| formula | case | theory | shortest bond length from Bi to the ligand's sulfuryl O [Å] | longest bond length from Bi to the ligand's sulfuryl O [Å] | min. Bi–water bond length [Å] | longest Bi–water bond distance [Å] |
|---|---|---|---|---|---|---|
| Bi(SO4)2(H2O)6⁻ (aq) | distorted dodecahedral, singlet, ligand bound by 2 sulfuryl O; ligand, in any protonation state: sulfate | B3LYP-D4/C-PCM with no outer waters | 2.438 | 2.466 | 2.403 | 2.617 |